DFT results

## Cd3S2Te (P-3m1)
r²SCAN results
DOS within ~0.2 eV of EF: 0.162 states/eV per atom

## umangite (Cu3Se2), (100) facet, t_film = 9.6 Å
r²SCAN results
DOS within ~0.2 eV of EF: 0.725 states/eV per atom

## δ-Ni2Al3 (P-3m1), (0001) surface, 9.8 Å film
DFT-LDA results
DOS within ~0.2 eV of EF: 0.255 states/eV per atom

## PtNiSi2, (010) film, about 12 Å thick (on the ordered crystal's own axes), with Ir for the outermost Pt
GGA-PBEsol results
DOS within ~0.2 eV of EF: 0.358 states/eV per atom

## TaNbN2 (Imm2), (100) facet, t_film = 8.7 Å
r²SCAN results
DOS within ~0.2 eV of EF: 0.482 states/eV per atom

## LiNiOS (P3m1)
BLYP results
DOS within ~0.2 eV of EF: 0.667 states/eV per atom
Fermi-surface average of vF: 2.573 10⁵ m/s

## IrRhAl2 (P4/mmm)
GGA-PBEsol results
DOS within ~0.2 eV of EF: 0.273 states/eV per atom
Fermi-surface average of vF: 4.479 10⁵ m/s

## SnSTe (P3m1), sheet, 1 layer
DFT-LDA results
DOS within ~0.2 eV of EF: 0.418 states/eV per atom

## 6R-CaSi2 (R-3m), (11-20) surface, 3.8 Å film
r²SCAN results
DOS within ~0.2 eV of EF: 0.441 states/eV per atom

## Hf2ZrWC4 (C2/m), (010) facet, t_film = 6.4 Å
GGA-PBEsol results
DOS within ~0.2 eV of EF: 0.429 states/eV per atom

## AgAl (P2/m), (100) facet, t_film = 3.7 Å
PBEsol+D3(BJ) results
DOS within ~0.2 eV of EF: 0.306 states/eV per atom

## Pt3In2 (P63/mmc), (0001) surface, 13.7 Å film
GGA-PBE results
remark: doubtful
DOS within ~0.2 eV of EF: 0.400 states/eV per atom

## Ca2AgGe (Amm2), (010) facet, t_film = 5.8 Å
GGA-PBE results
DOS within ~0.2 eV of EF: 0.691 states/eV per atom

## rock-salt titanium nitride (Fm-3m), (001) facet, t_film = 8.4 Å
GGA-PBEsol results
DOS within ~0.2 eV of EF: 0.523 states/eV per atom

## Cu3Sn (P63/mmc), (0001) facet, t_film = 6.4 Å
vdW-DF-cx results
DOS within ~0.2 eV of EF: 0.381 states/eV per atom

## B2 MgAu (Pm-3m), (110) facet, t_film = 11.5 Å
DFT-LDA results
DOS within ~0.2 eV of EF: 0.337 states/eV per atom

## BaCo2As2 (I4/mmm), (101) facet, t_film = 7.4 Å
GGA-PBEsol results
remark: doubtful
DOS within ~0.2 eV of EF: 0.608 states/eV per atom

## nickel disilicide (NiSi2) (Fm-3m), (111) facet, t_film = 15.6 Å
GGA-PBEsol results
DOS within ~0.2 eV of EF: 0.318 states/eV per atom

## TiTaGe2Si2 (C2), (100) surface, 10.6 Å film
GGA-PBEsol results
DOS within ~0.2 eV of EF: 0.499 states/eV per atom

## Mg3Cd, (111)-oriented film, roughly 13 angstroms thick
GGA-PBE results
DOS within ~0.2 eV of EF: 0.466 states/eV per atom

## TiMo (Cmmm)
optB86b-vdW results
DOS within ~0.2 eV of EF: 1.227 states/eV per atom
Fermi-surface average of vF: 4.379 10⁵ m/s

## 4Hb-tantalum diselenide, 2D sheet, 2 layers thick
DFT-LDA results
DOS within ~0.2 eV of EF: 0.675 states/eV per atom

## Re3Ir (I4/mmm)
r2SCAN+rVV10 results
DOS within ~0.2 eV of EF: 0.689 states/eV per atom
Fermi-surface average of vF: 6.020 10⁵ m/s

## PbRuO4 (P-421m), (100) facet, t_film = 7.1 Å
DFT-LDA results
DOS within ~0.2 eV of EF: 0.410 states/eV per atom